Calculated properties

Task: estimate the r2SCAN meta-GGA result for an O atom (bonded to 2 Ga and 1 Zn; 2.87 Å from the defect) at interstitial H (charge -1; as H on metal; nearest metals Zn at 1.6 Å, Ga at 2.1 Å, Ga at 2.4 Å, Zn at 3.0 Å and Zn at 3.1 Å) in amorphous Ga-Zn oxide (Ga:Zn = 1:1) (remark: such values missed their lab check; a learned potential made the glass; usually not the lowest form at this charge).
Answer: ¹⁷O quadrupolar coupling constant C_Q 4.51 MHz and asymmetry parameter of the nuclear quadrupole interaction 0.28

Q: What does r2SCAN meta-GGA give for an O atom (bonded to 3 In and 1 Ga; 3.66 Å from the defect) at an O vacancy (charge +2; the missing O was bonded to 2 In and 1 Ga; nearest metals In at 2.2 Å, In at 2.2 Å, Ga at 2.9 Å, In at 3.1 Å and Ga at 3.2 Å) in amorphous In-Ga oxide (In:Ga = 2:1) (remark: such values missed their lab check; a learned potential made the glass)?
A: The ¹⁷O quadrupolar coupling constant C_Q is -2.79 MHz and the asymmetry parameter of the nuclear quadrupole interaction is 0.71.

Task: estimate the HSE06 on r²SCAN geometries result for an O atom (bonded to 3 Ga; 3.36 Å from the defect) at an O vacancy (charge +2; the missing O was bonded to 2 Ga and 1 Zn; nearest metals Ga at 1.8 Å, Zn at 2.3 Å, Ga at 2.4 Å, Ga at 3.1 Å and Ga at 3.1 Å) in amorphous GaZnO_x (Ga/Zn = 2/1) (remark: such values missed their lab check; a learned potential made the glass).
Answer: ¹⁷O quadrupolar coupling constant C_Q 5.04 MHz

Task: estimate the HSE06 on r²SCAN geometries result for an O atom (bonded to 3 Ga; 2.60 Å from the defect) at interstitial H (charge -1; as H on metal; nearest metals Ga at 1.6 Å, Ga at 2.8 Å, Ga at 2.9 Å, Ga at 3.0 Å and Ga at 3.2 Å) in glassy Ga2O3 (remark: such values missed their lab check; a learned potential made the glass; usually not the lowest form at this charge).
Answer: ¹⁷O quadrupolar coupling constant C_Q 5.74 MHz